amorphous InGaZnO4, O atom (neighbours In at 2.16 Å (which has 4 O), Zn at 2.16 Å (5 O), In at 2.17 Å (5 O), In at 2.37 Å (6 O); 2.69 Å from the defect) at an O vacancy holding one H (charge +1; as H on metal; the missing O was bonded to 3 In and 1 Zn; nearest metals Zn at 1.9 Å, In at 2.0 Å, In at 2.4 Å, In at 2.4 Å and Ga at 3.5 Å)
functional: LAK ΔSCF on r2SCAN geometries
remark: not checked against measurements; a learned potential made the glass; without the cell's charged background, about 0.2 eV higher per unit of positive charge
ΔBE(O 1s) relative to the O mean in the defect-free film: 0.18 eV

clean AlN(101̄0) slab, O atom (in C3H7O; bonded to C, and to Al of the surface) of reacted iPrOH (split into C3H7O (on Al) and H (on N)), coverage 1.08 per nm²
functional: PBEsol ΔSCF on r2SCAN+rVV10 geometries
remark: not checked against measurements; other products may be lower
core-level O 1s binding-energy shift (relative to O bonded to H and C in gaseous iPrOH): -3.00 eV

monoclinic HfO₂(001) sandwiched between TaN(001) electrodes, O atom (bonded to 3 Hf at 2.11 to 2.53 Å and 1 Ta at 2.23 Å; 2.2 Å into the monoclinic HfO2(001) from the electrode's outer plane) in a stack
functional: r2SCAN ΔSCF
remark: atoms' shifts narrowly missed their lab check; one small model of the interface; the stack has a lower, rebuilt form; the shift's zero is unsure by a few tenths of an eV
E_B − ⟨E_B⟩ for O 1s (average taken in monoclinic HfO₂(001), 3–5.5 Å from the metal): 0.30 eV

non-crystalline In–Ga–Zn oxide with [In]:[Ga]:[Zn] = 3:1:2, O atom (of a hydroxyl; neighbours Zn at 2.01 Å (which has 6 O), In at 2.18 Å (5 O), In at 2.36 Å (6 O); H at 0.967 Å; 0.97 Å from the defect) at interstitial H (charge +1; as a hydroxyl; nearest metals Zn at 2.4 Å, In at 2.5 Å, Ga at 2.6 Å, Ga at 2.9 Å and In at 2.9 Å)
functional: r2SCAN ΔSCF
remark: a learned potential made the glass; includes a lasting rearrangement of the glass; without the cell's charged background, about 0.2 eV higher per unit of positive charge
ΔBE(O 1s) relative to the O mean in the defect-free film: 1.62 eV

SiO₂ (amorphous, 4.1 surface OH per nm²), O atom (in ClHHfO; bonded to H and Hf) of the adsorbed product of the step (O)2HfCl2* + H2O → (O)2HfCl(OH)* + HCl (earlier: HfCl4 binds at O-H and loses Cl as HCl, then the grafted group loses Cl as HCl to another O-H), coverage 0.69 per nm²
functional: HSE06 ΔSCF on r2SCAN+rVV10 geometries
remark: not checked against measurements; one small patch, and a learned potential made the glass; the surface is metastable, as it has a lower form; the product may have lower forms
O 1s core-level shift with respect to O bound to 2 H atoms in gaseous H₂O: -1.98 eV

amorphous Al₂O₃ on the (2̄01) surface of β-Ga₂O₃, O atom (bonded to 3 Ga at 1.78 to 1.94 Å; 2.9 Å from the defect's centre; 1.3 Å into the β-Ga2O3 from the interface) at an O vacancy with added F (charge +1; 1.1 Å into the β-Ga2O3 from the interface) in a stack
functional: HSE06 ΔSCF
remark: atoms' shifts narrowly missed their lab check; one small model of the interface; the glass has partly ordered
core-level O 1s binding-energy shift (relative to the mean line inside the β-Ga2O3 without the defect): 0.51 eV

monoclinic hafnium dioxide, Au_Hf, charge +1, atom: O with 1 Au at 1.98 Å and 2 Hf at 2.10 to 2.13 Å, 2.0 Å from the defect
functional: HSE06 ΔSCF on r2SCAN geometries
remark: such values missed their lab check
O 1s XPS chemical shift vs. the equivalent site in the defect-free crystal: 1.11 eV
O 1s BE shift referenced to the mean over O sites in the pristine host: 0.85 eV

amorphous In-Zn mixed oxide with a molar In-to-Zn ratio of 1:1, O atom (neighbours Zn at 1.85 Å (which has 3 O), In at 2.09 Å (5 O), Zn at 2.10 Å (4 O), Zn at 2.22 Å (4 O); 2.76 Å from the defect) at an O vacancy (charge 0; the missing O was bonded to 2 In and 3 Zn; nearest metals Zn at 1.7 Å, In at 2.0 Å, Zn at 2.2 Å, Zn at 2.6 Å and In at 2.6 Å)
functional: LAK ΔSCF on r2SCAN geometries
remark: not checked against measurements; a learned potential made the glass
ΔBE(O 1s) relative to the O mean in the defect-free film: 0.67 eV

non-crystalline In–Ga–Zn oxide with [In]:[Ga]:[Zn] = 5:1:3, O atom (of a hydroxyl; neighbours Zn at 2.04 Å (which has 5 O), In at 2.13 Å (6 O), In at 2.47 Å (4 O); H at 0.985 Å; 0.98 Å from the defect) at interstitial H (charge -1; as a hydroxyl; nearest metals Zn at 2.4 Å, In at 2.5 Å, In at 2.6 Å, In at 2.9 Å and In at 3.1 Å)
functional: r2SCAN ΔSCF
remark: a learned potential made the glass; it may ionize in a larger cell; metals trap two of the electrons, and in HSE06 such forms are almost never as stable as charge +1; includes a lasting rearrangement of the glass; without the cell's charged background, about 0.2 eV higher per unit of positive charge
ΔBE(O 1s) relative to the O mean in the defect-free film: 1.18 eV

Al₂O₃ (amorphous, 7.2 surface OH per nm²), O atom (in CO2; bonded to C, and to Al of the surface) of reacted CO2 (turned into CHO3 (with OH from the slab, on Al)), coverage 0.90 per nm²
functional: PBEsol ΔSCF on r2SCAN+rVV10 geometries
remark: not checked against measurements; one small patch, and a learned potential made the glass; the surface is metastable, as it has a lower form; other products may be lower
O 1s binding energy minus that of O bonded to C in gaseous CO₂: -3.69 eV

amorphous Ga-Zn mixed oxide with a molar Ga-to-Zn ratio of 2:1, O atom (neighbours Zn at 1.95 Å (which has 4 O), Zn at 1.98 Å (4 O), Zn at 2.09 Å (3 O), Zn at 2.09 Å (5 O); 2.67 Å from the defect) at interstitial H (charge -1; as H on metal; nearest metals Zn at 1.7 Å, Zn at 1.8 Å, Zn at 1.9 Å, Ga at 3.1 Å and Ga at 3.5 Å)
functional: HSE06 ΔSCF on r2SCAN geometries
remark: not checked against measurements; a learned potential made the glass; usually not the lowest form at this charge; includes a lasting rearrangement of the glass; without the cell's charged background, about 0.2 eV higher per unit of positive charge
ΔBE(O 1s) relative to the O mean in the defect-free film: -1.13 eV

non-crystalline In–Ga–Zn oxide with [In]:[Ga]:[Zn] = 4:1:1, O atom (neighbours In at 2.09 Å (which has 5 O), In at 2.18 Å (5 O), In at 2.27 Å (5 O), In at 2.41 Å (5 O); 2.61 Å from the defect) at an O vacancy (charge 0; the missing O was bonded to 2 In and 1 Ga; nearest metals In at 1.6 Å, In at 1.8 Å, Ga at 2.8 Å, In at 3.2 Å and In at 3.9 Å)
functional: HSE06 ΔSCF on r2SCAN geometries
remark: not checked against measurements; a learned potential made the glass; includes a lasting rearrangement of the glass
ΔBE(O 1s) relative to the O mean in the defect-free film: 0.06 eV